Computed values

When Te substituting for S (next to 1 Cd and 3 Mg) in Mg3Cd4S4Se3 (P1) (1 in 8) is calculated with GW (G0W0@r2SCAN), the theoretical largest gap near E_F is 2.519 eV and the theoretical energy of the lowest unoccupied state relative to the highest occupied state is 2.519 eV.